Computed values

Crystal  System  Method  Remark  Solution energy of Sm taking up bixbyite Sm2O3 and giving off monoclinic HfO2 [eV per Sm]  Magnitude of the dopant-induced change in the vacuum potential step across the slab [eV]
M-phase (P21/c) Hf0.5Zr0.5O2 (-111) film with 6 layers of metal ions and vacuum on both sides  Hf and Zr in alternating planes, unpassivated surfaces, 2 Sm replacing Hf and 1 O vacancy per 44-Å² cell, dopants centrally placed  r²SCAN on r²SCAN+rVV10 geometries  not checked against measurements  0.821  0.54